Q: What does ωB97X-D3(BJ) give for gaseous Mo(allyl)⁻ (quintet, anion of: (allyl)molybdenum) (remark: a ground state's spin is unsure)?
A: The zero-point energy is 1.832 eV.

Task: estimate the transition-state theory on ωB97M-V//r2SCAN+rVV10 result for the reaction O-H* + Ru(EtCp)2 → O-Ru(EtCp)* + EtCpH (Ru(EtCp)2 = bis(ethylcyclopentadienyl)ruthenium) at a full inhibitor layer of ethanol (bound by EtOH + OH* → C2H5O* + H2O; 5.9 per nm²), less one molecule per cell, on amorphous HfO₂ surface with an OH density of 6.7 nm⁻² (in-plane cell area 1.19 nm², pressure of the gas 10 Pa) (remark: not checked against measurements; one patch of a glass that a learned potential made; with estimated vibrations).
Answer: Arrhenius activation energy of desorption of the gaseous product (250 °C) 0.73 eV and log10 of the rate constant of desorption of the gaseous product in s⁻¹ (250 °C) 11.7

Task: estimate the LAK + Boltzmann transport with a constant relaxation time result for intermetallic Na₂Li₅Sn₄ [R3̄m] (DFT-r2SCAN optimised crystal structure) (remark: the same calculation in r2SCAN missed its lab check on Hall coefficients for a constant mean free path; so anisotropic that a polycrystal's value can lie far from the mean; numerically unsure, as it hardly conducts in one direction).
Answer: ordinary weak-field Hall coefficient at 295 K (negative if electron-like) (field along a) -1.98 ×10⁻¹⁰ m³/C, ordinary weak-field Hall coefficient at 295 K (negative if electron-like) (field along c) -1.98 ×10⁻¹⁰ m³/C and ordinary weak-field Hall coefficient at 295 K (negative if electron-like) (averaged over directions) -1.98 ×10⁻¹⁰ m³/C

Q: What does scalar-relativistic PBE0 give for an isolated pair of neutral Lu and Os atoms (lowest electronic state found, head-on collision, by centre-of-mass energy) (remark: not checked against measurements; lacks spin-orbit coupling, which matters here)?
A: The distance of closest approach (at 1 eV) is 1.781 Å, the distance of closest approach (at 3 eV) is 1.713 Å, the distance of closest approach (at 10 eV) is 1.575 Å, the distance of closest approach (at 30 eV) is 1.405 Å and the distance of closest approach (at 100 eV) is 1.184 Å.

Q: What does RPBE at r2SCAN's lattice give for the complex formed by Ga at a substitutional site and C at a substitutional site in diamond cubic elemental silicon (charge -1, C3v symmetry, local vibrational mode: the highest of 2, 2-fold degenerate)?
A: The harmonic wavenumber (64-site cell, one k-point) is 637 cm-1.

Q: What does optB88-vdW//rev-vdW-DF2 give for the surface reaction Mo(OH)Cl₂(ads) → MoCl₂(ads) + OH(ads) on Mo/N-terminated β-Mo₂N(001) (remark: the same calculation in rev-vdW-DF2 missed its lab check)?
A: The activation barrier from the adsorbed reactant is 0.60 eV.

Q: What does a mean-field microkinetic model on r2SCAN+rVV10//rev-vdW-DF2 (worse than guessing on published processes) give for thermal ALD of RuAl on Al-terminated RuAl(100) from Ru(C6H6)(chd), then Al(CH3)3 (doses: 10 Pa for 2 s then 100 Pa for 10 s, with 5 s purges, chd: 1,3-cyclohexadiene) (remark: this model missed its lab check; growth from the precursor alone may be false; the model has no sink for the precursor's carbon, so any that stays limits growth; no growth of RuAl, with solid C favoured; that may be false, as this functional puts deposition too far uphill)?
A: The net Al growth per cycle (100 °C) is 0.00 atoms/nm² and the net Ru growth per cycle (100 °C) is 0.00 atoms/nm².

Task: estimate the RPBE//r2SCAN+rVV10 result for the etch step *Ga + *OH + HCl(g) → *Ga-Cl + H2O(g) (HCl turning OH into H2O) on GaN(10-10), with one OH on each top Ga and one H on each top N (0.99 nm² cell) (remark: not checked against measurements; a higher saddle may lie on the way; the saddle covers only a later part of the step; the saddle covers only part of the step).
Answer: reverse barrier (from the adsorbed products) 0.65 eV

Task: estimate the LAK + defect scattering theory result for a vacant Al site in intermetallic IrAl [Pm3̄m] (remark: not checked against measurements; may not be converged with the cell's size; spin-orbit coupling would change it).
Answer: residual resistivity in the dilute limit 8.65 μΩ cm per at.%

Task: estimate the r2SCAN+rVV10 result for La-doped rutile TiO₂ with 2 La replacing Ti and 1 O vacancy per 8 formula units (lowest-energy configuration found, (101) film coherently strained to MoO₂, space group P1, ideal rutile axes) (remark: this method missed its lab check; the rutile cell is probably only metastable; the rutile cell is partly reconstructed; for one orientation of the dopants; r2SCAN+rVV10 missed a lab check of how strain shifts anatase's soft mode; undoped rutile TiO2 comes out much too soft).
Answer: soft-mode frequency along a 164 cm-1, soft-mode frequency along b 217 cm-1, soft-mode frequency along c 310 cm-1, soft-mode share of the ionic permittivity along a 0.21, soft-mode share of the ionic permittivity along b 0.11 and soft-mode share of the ionic permittivity along c 0.12

Q: What does rev-vdW-DF2//r2SCAN+rVV10 give for the reaction EtI → C2H4* + I* + H* (in which further bonds part too; EtI = iodoethane) on bare Ru(0001) (1.01 nm² cell) (remark: r2SCAN+rVV10 missed its lab check on barriers; a lower path may exist; a structure isn't fully relaxed; its electronic state is in doubt)?
A: The activation barrier (from the adsorbed state) is 0.12 eV and the transition-state energy (relative to the separated reactants) is -1.29 eV.

Task: estimate the ωB97X-D3(BJ) result for the transition state of the gas-phase reaction Al(CH3CH(CH3)O)(CH3)2 + SiH3NHSiH3 → Al(CH3CH(CH3)O)(N(SiH3)2)(CH3) + CH4 (singlet path; second reactant: a molecular model of an imide bridge; surface modeled: silicon nitride).
Answer: magnitude of the imaginary frequency 1482 cm-1, Al-H distance (additional bond between the two reactants) 1.77 Å, Al-H Mayer bond order (additional bond between the two reactants) 0.19 and total Hirshfeld charge on the first reactant's atoms 0.03 e

Q: What does a collision-limit estimate on PBE0-D3(BJ) give for the gas-phase reaction Zn(NMe2)(OiPr) → Zn(OiPr) + NMe2 (remark: not checked against measurements)?
A: The log10 of an upper bound on the high-pressure rate constant in s⁻¹ (200 °C) is -10.3, the log10 of an upper bound on the high-pressure rate constant in s⁻¹ (300 °C) is -5.2 and the log10 of an upper bound on the high-pressure rate constant in s⁻¹ (400 °C) is -1.6.

Task: estimate the RPBE//rev-vdW-DF2 result for the reaction SiHI2* → SiHI* + I* on Si-terminated CoSi2(111).
Answer: activation barrier from the adsorbed reactant 0.05 eV

Task: estimate the HSE06 on r2SCAN geometries result for a Zn atom (bonded to 3 O and 1 H; to 4 O without the defect; 1.76 Å from the defect) at an O vacancy holding one H (charge -1; as H on metal; the missing O was bonded to 4 Zn; nearest metals Zn at 1.8 Å, Zn at 1.9 Å, Zn at 2.4 Å, Zn at 2.6 Å and Zn at 3.2 Å) in amorphous indium zinc oxide with an atomic In:Zn ratio of 1:5 (remark: such values missed their lab check; a learned potential made the glass; it may ionize in a larger cell; metals trap two of the electrons, and in HSE06 such forms are almost never as stable as charge +1).
Answer: quadrupole coupling C_Q of ⁶⁷Zn -14.2 MHz

Task: estimate the rev-vdW-DF2 result for CH₃I on the Si-terminated (111) surface of NiSi₂ (remark: this method missed its lab check).
Answer: adsorption energy (negative if bound) -0.38 eV and formation energy (against CH4(g), HI(g) and H2(g)) 0.28 eV

Q: What does scalar-relativistic r2SCAN give for an isolated pair of neutral Au and Hg atoms (lowest electronic state found, spin-unrestricted)?
A: The net number of unpaired spins (2 Å apart) is 1, the net number of unpaired spins (2.2 Å apart) is 1, the net number of unpaired spins (2.4 Å apart) is 1 and the net number of unpaired spins (2.6 Å apart) is 1.

Q: What does r2SCAN + T-matrix and Boltzmann transport give for an interstitial Mn atom in 4H-carborundum [P6₃mc] (polytype 4H, defect charge +1, defect conc. 1E20/cm3, excl. free-carrier scattering) (remark: this method missed its lab check on dopants that give free carriers; the defect's scattering is probably a little low)?
A: The mean phonon-defect scattering rate from the force-constant change alone (2 THz) is 0.044 ns⁻¹, the mean phonon-defect scattering rate from the force-constant change alone (3 THz) is 0.22 ns⁻¹, the mean phonon-defect scattering rate from the force-constant change alone (4 THz) is 0.72 ns⁻¹, the mean phonon-defect scattering rate from the force-constant change alone (6 THz) is 4.5 ns⁻¹, the mean phonon-defect scattering rate from the force-constant change alone (8 THz) is 48 ns⁻¹ and the mean phonon-defect scattering rate from the force-constant change alone (12 THz) is 100 ns⁻¹.

Task: estimate the RPBE at r2SCAN's lattice result for the complex formed by an interstitial H atom and Si on the N site in beta-trisilicon tetranitride (net charge 0, C1 with pseudo-Cs symmetry).
Answer: bond length H-Si (at the defect) 1.482 Å

Q: What does PBE0-D3(BJ)//ωB97X-D3(BJ) give for the gas-phase dissociative ionization e⁻ + MoCpH(CO)2 → MoCp(CO)2 + H⁺ + 2 e⁻ (remark: not checked against measurements; a ground state's spin is unsure)?
A: The thermochemical threshold energy at 0 K is 16.26 eV.

Task: estimate the PBEsol with a finer k-mesh on r2SCAN+rVV10 geometries result for a polar Pca2_1 Hf₀.₅Zr₀.₅O₂(001) slab between the (110) faces of two molybdenum electrodes shorted together (single-domain ordered alloy film of 8 cation planes, atomically sharp contacts to bcc molybdenum strained to match it, P with respect to cubic fluorite, 1/2 additional nitrogen per outermost cation at the upper contact, polarized toward that contact) (remark: not checked against measurements; includes any change in the interface's reconstruction).
Answer: energy change from the stoichiometric interface (relative to N2 at 0 K, uncorrected) -2.21 eV per N added

Task: estimate the r2SCAN-D4//ωB97X-D3(BJ) result for the gas-phase dissociation GaCl(NEt2) → GaCl + NEt2 (remark: not checked against measurements).
Answer: bond dissociation energy at 0 K 0.83 eV

Q: What does HSE06 ΔSCF on r2SCAN geometries give for an In atom (neighbours O at 2.03, 2.05, 2.13, 2.42, 2.47 and 2.49 Å; nearest metal Zn at 3.19 Å) in amorphous In-Ga-Zn oxide (In:Ga:Zn = 1:3:6) (defect-free, quenched sample 4) (remark: not checked against measurements; a learned potential made the glass)?
A: The core-level In 3d binding-energy shift (relative to its element's mean in the defect-free film) is 0.24 eV.

Q: What does r2SCAN with HSE06 band edges give for substitutional Si on the Ta site in anosovite-type tritantalum pentanitride (site 8f (6 N, ⟨d⟩ = 2.09 Å), chemical potentials of the pure elements) (remark: not checked against measurements)?
A: The formation energy with Fermi level in mid gap is 2.99 eV and the most stable charge with Fermi level in mid gap is -1 e.